{"formula": "Bi1 Pd4 Pt1", "case": "(010) surface slab, about 8 Å thick, orientation given in the ordered crystal's axes, with nickel in place of the outermost palladium", "xc": "PBEsol", "⟨d_NN⟩ [Å]": 2.543, "geometric thickness (center to center of the outermost atoms) [Å]": 6.261, "shortest interatomic distance between a substituted site and the remainder of the film [Å]": 2.519}
{"formula": "cubic Ca1 O8 Sr1 Y4", "sg": "F-43m, no. 216", "xc": "LAK", "average volume per atom [A^3/atom]": 16.7}
{"formula": "L10 MnAl", "case": "vanadium-on-aluminum substitution, 1/16 substitution", "xc": "r²SCAN+rVV10", "remark": "doubtful", "N(E) within ~0.4 eV of E_F [states/eV per atom]": 0.522, "spin polarisation of the electronic states near the Fermi level [%]": -38.64, "net spin magnetization integrated over the cell [μ_B]": 40.63, "largest on-site spin moment [μ_B]": 2.859}
{"formula": "rhombohedral Ba2 Cu1 Ni1", "sg": "R3m, no. 160", "xc": "MACE-MPA-0 (machine-learned potential)", "compression modulus [GPa]": 11}
{"formula": "trigonal Cl6 Li1 Pb1 Rb1(11-20)", "sg": "P312, no. 149", "case": "film thickness 9.9 Å", "xc": "LDA", "remark": "doubtful: it includes the strain energy of another functional's geometry", "surface energy σ [J m-2]": 0.38}
{"formula": "triclinic Cd1 Pb1 Se4 Sn2", "sg": "P-1, no. 2", "case": "neutral interstitial copper atom, supercell size: 32 atoms", "xc": "r2SCAN", "maximum host-atom displacement [Å]": 0.314}
{"formula": "trigonal N1 Ti1 V1", "sg": "P3m1, no. 156", "xc": "PET-OMat-S (machine-learned potential)", "lowest zone-centre optic mode frequency (negative when imaginary) [cm-1]": 191.9}
{"formula": "tetragonal Ga1 In1 Li1 Na1 S4", "sg": "I-4, no. 82", "xc": "r2SCAN", "average volume per atom [A^3/atom]": 23.5}